DFT results

| Crystal | Functional | Remark | Formation energy with CH₄(g) and H₂(g) as reference states [eV] |
|---|---|---|---|
| C(CH₂CH₃)CH₂CH₂CH₂CH₂CH₂ ring adsorbed on Mo(111) | rev-vdW-DF2 | this method missed its lab check | 4.81 |